Crystal; Symmetry; System; Functional; Remark; Surface energy [J/m2]
As2 O1 Sr4; P4/nmm; (203) facet; DFT (r2SCAN); -; 0.61
HfZr3O8; P-42m; (111) surface; DFT (r2SCAN); -; 1.31
Al6 La4 O18 Sr2; Pm; (001) facet; DFT (r2SCAN); -; 1.14
K7NaSn8O12; R32; (10-14) surface; DFT (r2SCAN); -; 0.44
Ag1 Al3 K1; I4mm; (103) facet; DFT (r2SCAN); -; 0.65
La8LuSc7SbAsSe12S8Br2; P1; (10-2) surface; DFT (r2SCAN); -; 0.65
monoclinic Sr2CaWO6; -; (10-1) facet; r2SCAN+rVV10; -; 1.39
Au3TaTe4; P-43m; (100) surface; r2SCAN+rVV10; may be polar; 0.53
Cu1 Ni1 Te2 Zr1; P3m1; (0001) facet; r2SCAN+rVV10; -; 0.21
Ca2 In1 N1 Tl3; P3m1; (01-11) facet; r2SCAN+rVV10; -; 0.62
Zn2SnSiN4; Pna21; (120) surface; r2SCAN+rVV10; may be polar; 1.85
Ni1 O2 Sr1; Pnma; (112) facet, no spin; DFT (r2SCAN); -; 1.19